As in −4% strained Si(001) in the presence of H (Δμ = −0.2 eV) by LDA => surface energy (E_surf) 0.460 J m-2, potential at the clearing threshold -1.00 eV, averaged surface stress 1.05 N/m, margin to a phase boundary 0.028 eV, energy of segregation -0.523 eV